Simulation summary

Sr2InFeO5 (space group Ima2) | PBE+U | magnetization M 0.00 Bohr magnetons per atom